DFT results

crystal & case & functional & remark & d$_{min}$(C–Rh), adsorbate C to surface Rh [Å] & d$_{min}$(I–Rh), adsorbate I to surface Rh [Å] & carbon–hydrogen bond length in the adsorbate [Å] & C–C bond distance in the adsorbate [Å] & carbon–iodine bond length in the adsorbate [Å] \\
\hline
CH$_2$CH$_2$I on Rh(111) in the presence of preadsorbed acac (1.9 ligands/nm²) & 1.57 nm² cell, acac: acetylacetonate & rev-vdW-DF2 & an adsorbed state may be short-lived & 2.12 & 2.68 & 1.10 & 1.47 & 2.34 \\